{"formula": "the gas-phase dissociation HfCl(OH) → HfCl + OH", "xc": "r2SCAN-D4//ωB97X-D3(BJ)", "remark": "not checked against measurements; the spin-orbit correction may lower a closed shell slightly too much", "0 K bond dissociation energy [eV]": 5.78}
{"formula": "one N atom replacing one O atom in amorphous Ga-Zn oxide (Ga:Zn atomic ratio 5:1)", "case": "at an O site originally bonded to Ga at 1.81 Å, Ga at 1.84 Å, Zn at 2.08 Å", "xc": "HSE06", "remark": "a learned potential made the glass; not checked against measurements, and a related check on crystals missed; one site in one model", "reaction energy for filling the oxygen vacancy with ½N2 (charge state 0 → -1, Fermi level at the CBM, negative if favorable) [eV]": -0.31, "reaction energy for filling the oxygen vacancy with ½N2 (charge state +2 → -1, Fermi level at the CBM, negative if favorable) [eV]": -1.68}
{"formula": "amorphous SiO2 surface with OH at an areal density of 4.1 nm⁻²", "case": "surface O atom (bonded to Si, and to Sn of the adsorbate; 0.4 Å below the adsorbate-free surface's top heavy atom; one of 3 alike) beside the adsorbed product of the step O-H* + (O)2Sn(NMe2)2* → (O)3Sn(NMe2)* + HNMe2 (earlier: Sn(NMe2)4 binds at O-H and loses NMe2 as HNMe2, then the grafted group loses NMe2 as HNMe2 to another O-H), coverage 0.69 per nm²", "xc": "r2SCAN ΔSCF on r2SCAN+rVV10 geometries", "remark": "its lab check passed, but had no case like this; one small patch, and a learned potential made the glass; the surface is metastable, as it has a lower form; the product may have lower forms", "EB(O 1s) (adsorbate-free surface E_vac = 0, calibrated to one experimental line) [eV]": 537.40, "ΔEB(O 1s) relative to the substrate line [eV]": -0.81, "initial-state contribution to the substrate-referenced oxygen 1s binding-energy shift [eV]": -0.28, "O 1s final-state shift vs. the substrate line [eV]": -0.53}
{"formula": "CH3C(ads) on Ru(0001)", "case": "1.02 nm² cell", "xc": "r2SCAN+rVV10//rev-vdW-DF2", "mean formation energy per adsorbate at 1.0 per nm², against CH4(g) and H2(g) [eV]": 0.89, "mean formation energy per adsorbate at 2.9 per nm², against CH4(g) and H2(g) [eV]": 0.94, "mean formation energy per adsorbate at 3.9 per nm², against CH4(g) and H2(g) [eV]": 0.97, "mean formation energy per adsorbate at 5.9 per nm², against CH4(g) and H2(g) [eV]": 1.05, "mean formation energy per adsorbate at 6.9 per nm², against CH4(g) and H2(g) [eV]": 1.08, "mean formation energy per adsorbate at 7.9 per nm², against CH4(g) and H2(g) [eV]": 1.11}
{"formula": "previously adsorbate-free (110) face of rutile-structure SnO2 in which 2 chlorine atoms take the place of each of 1.6 oxygen atoms per nm²", "case": "1.29 nm² cell", "xc": "r2SCAN+rVV10", "remark": "sensitive to the slab's thickness", "valence-band maximum (VBM) of the upper half-slab on the absolute vacuum scale [eV]": -7.92, "CBM of the slab's upper half vs. vacuum [eV]": -6.04}
{"formula": "the reaction Mo(acac)3(g) + 9 O2(g) → Mo(s) + 9 CO2(g) + 6 CO(g) + 21/2 H2(g)", "case": "acac: acetylacetonate", "xc": "rev-vdW-DF2", "remark": "this method missed its lab check, putting depositions too far uphill", "electronic energy of reaction [eV]": -24.85, "free energy of reaction, ΔGr, at 200 °C and a partial pressure of 1 bar for each gas [eV]": -36.81, "free energy of reaction, ΔGr, at 300 °C and a partial pressure of 1 bar for each gas [eV]": -38.85, "free energy of reaction, ΔGr, at 400 °C and a partial pressure of 1 bar for each gas [eV]": -40.90}
{"formula": "CCCH2CH(O)CC(ads) → CCCH2CHO(ads) + C2(ads) on W(110)", "xc": "harmonic transition-state theory on RPBE//rev-vdW-DF2", "remark": "the barrier may be too low, as DFT didn't follow the whole path", "log10(k1/s⁻¹), forward step, T = 200 °C": 8.2, "log10(k1/s⁻¹), forward step, T = 300 °C": 9.2, "log10(k1/s⁻¹), forward step, T = 400 °C": 9.9, "log10(k_rev/s⁻¹) at 300 °C, per site at unit coverages": 5.4}
{"formula": "the reaction Al(CH3)BrCl* → Al(CH3)Cl* + Br* on Al-terminated γ-TiAl(110)", "xc": "RPBE//rev-vdW-DF2", "remark": "this method puts whole depositions too far uphill", "reaction energy with each species adsorbed separately [eV]": 0.07}
{"formula": "bare monoclinic HfO2(-111)", "case": "surface O atom (bonded to 3 Hf, and to Mo of the adsorbate; 0.3 Å below the adsorbate-free surface's top heavy atom) beside intact adsorbed MoF6, coverage 0.76 per nm²", "xc": "r2SCAN ΔSCF on r2SCAN+rVV10 geometries", "remark": "its lab check passed, but had no case like this; at best metastable, as a reacted form is lower; less sure, as electrons probably drifted into a level that the hole pulls down", "EB(O 1s) (adsorbate-free surface E_vac = 0, calibrated to one experimental line) [eV]": 537.25, "ΔEB(O 1s) relative to the substrate line [eV]": 1.77, "O 1s final-state shift vs. the substrate line [eV]": -0.07}
{"formula": "a-Ga-Zn-O (cation ratio Ga:Zn = 1:5)", "case": "Zn atom (bonded to 4 O; 3.80 Å from the defect) at interstitial H (charge -1; as H on metal; nearest metals Zn at 1.6 Å, Zn at 1.7 Å, Zn at 3.2 Å, Zn at 3.2 Å and Zn at 3.2 Å)", "xc": "LAK on r2SCAN geometries", "remark": "such values missed their lab check; a learned potential made the glass; usually not the lowest form at this charge", "C_Q(⁶⁷Zn) [MHz]": 22.3}
{"formula": "the product complex of the gas-phase ligand exchange Cu(acac)2 + BH3 → CuH(acac) + BH2OC(CH3)(CHC(CH3)(O))", "case": "doublet; acac: acetylacetonate", "xc": "ωB97M-V//ωB97X-D3(BJ)", "remark": "not checked against measurements", "ΔH(298 K) relative to separated reactants [kJ mol⁻¹]": -86.0}
{"formula": "Se at the Sn site of monolayer SnSe in its puckered, phosphorene-type phase (free-standing)", "xc": "HSE06", "remark": "the same atoms are lower as another defect; a carrier spreads over the cell; such sites, shapes and spins missed their lab check", "net spin polarization N_↑ − N_↓ in the -1 charge state [μB]": 1}
{"formula": "the gas-phase reaction Ni(CH2CHCH2)Cp → NiCp + CH2CHCH2", "xc": "a collision-limit estimate on ωB97M(2)//PBE0-D3(BJ) with Lindemann falloff", "remark": "not checked against measurements; far from the other functionals", "upper-limit log10 k (k in s⁻¹) at 300 °C with 100 Pa of N2 as bath gas": -17.4}
{"formula": "ZrN (zirconium nitride)", "sg": "Fm-3m, No. 225", "case": "solute Al atoms, rich limits set by the pure elements or spontaneous vacancies, ignoring other compounds", "xc": "optB86b-vdW on r2SCAN geometries", "remark": "not checked against measurements", "equilibrium interstitial diffusion activation energy Q in the Zr-rich limit, measured from its lowest-energy site [eV]": 8.11, "equilibrium interstitial diffusion activation energy Q in the N-rich limit, measured from its lowest-energy site [eV]": 10.93}
{"formula": "Zr substituting for Al at the Σ9 (221)[1-10] symmetric tilt grain boundary in CsCl-type NiAl", "case": "one Zr atom per 0.25 nm² of boundary, pulled along its normal at 0 K with the lateral lattice held, 56-site bicrystal 4.0 Å across at its narrowest with boundaries 14 Å apart, strain counted from the clean bicrystal's length, tension positive", "xc": "RPBE", "remark": "a lower structure of the boundary may exist; not fully relaxed", "normal stress at 26.25% strain [GPa]": 12.8, "normal stress at 27% strain [GPa]": 12.6}
{"formula": "wurtzite-type AlN with calcium substituted on 25% and zirconium on 25% of the cation sites", "case": "stress-free, one quasi-random Al24Ca12Zr12N48 cell", "xc": "LDA", "remark": "the same calculation in r2SCAN+rVV10 missed its lab check", "electronic dielectric constant in the basal plane": 5.96, "ion-clamped dielectric constant parallel to c": 6.20}
{"formula": "wurtzite-type GaN", "case": "(0001) film at -3% biaxial strain", "xc": "LDA", "remark": "not checked against measurements", "a-axis lattice constant [Å]": 3.058, "unit-cell dimension along the c axis [Å]": 5.218}
{"formula": "amorphous In-Ga-Zn oxide (In:Ga:Zn = 2:1:1)", "case": "In atom (bonded to 4 O at 2.04 to 2.16 Å), defect-free, quenched sample 3", "xc": "LAK on r2SCAN geometries", "remark": "such values missed their lab check, which had only other elements; a learned potential made the glass; the sign means little, as η is near 1", "¹¹⁵In NQCC (C_Q) [MHz]": -259}
{"formula": "gas-phase ion-pair formation e⁻ + ZrCp(OH)2 → Zr(OH)2⁺ + Cp⁻ + e⁻", "xc": "r2SCAN-D4//ωB97X-D3(BJ)", "remark": "not checked against measurements", "reaction threshold energy from thermochemistry at 0 K [eV]": 8.84}
{"formula": "hydroxyl-covered alpha-Al2O3(0001) with 15.3 OH groups per square nanometer in bridging positions", "case": "etch step *Al + *OH + HF(g) + NH3(g) → *Al-F + H2O(g) + NH3(g) (HF turning OH into H2O, with NH3 as the proton's relay), 1.37 nm² cell", "xc": "r2SCAN+rVV10", "remark": "not checked against measurements; a better way to the gas may need less; a surface atom is also pulled from its site", "total desorption energy of both gaseous products [eV]": 1.75}
{"formula": "Al/Ta co-substituted rutile TiO2 (1 Al and 1 Ta per 8 f.u., each replacing one Ti)", "case": "lowest arrangement found, (110) film clamped to the lattice of MoO2, space group Cm, the ideal rutile cell's axes a ≤ b, single domain at 0 K and fixed strain", "xc": "GGA-PBEsol", "remark": "the same calculation in r2SCAN+rVV10 missed its lab check; for one orientation of the dopants; the cell is polar, so this may be a frozen ferroelectric's response; undoped rutile TiO2 comes out much too soft", "out-of-plane dielectric constant between fields of ±1 MV/cm": 93.0, "field-induced polarization perpendicular to the film at 1 MV/cm [μC/cm2]": 8.15, "energy-storage density W at 1 MV/cm normal to the film [J/cm³]": 3.76}
{"formula": "Mo2C (dimolybdenum carbide)", "sg": "Pbcn, No. 60", "case": "substitutional Ru on the C site", "xc": "optB86b-vdW on r2SCAN geometries", "remark": "not checked against measurements", "Ru impurity formation energy, referenced to bulk Ru and diamond [eV]": 5.14}
{"formula": "gaseous MnCl(CO)3", "case": "name: tricarbonylchloromanganese", "xc": "ωB97X-D3(BJ)", "ZPE [eV]": 0.732, "lowest harmonic vibrational frequency [cm^-1]": 35, "largest harmonic wavenumber [cm^-1]": 2190}
{"formula": "gaseous GeMe3F", "case": "name: fluorotrimethylgermane", "xc": "binary-encounter-Bethe (BEB) theory on Hartree-Fock orbitals with an ωB97M-V threshold", "remark": "not checked against measurements", "100 eV total electron ionisation (EI) cross-section [Å²]": 12.3, "200 eV total electron ionisation (EI) cross-section [Å²]": 9.90, "500 eV total electron ionisation (EI) cross-section [Å²]": 5.87, "1000 eV total electron ionisation (EI) cross-section [Å²]": 3.57}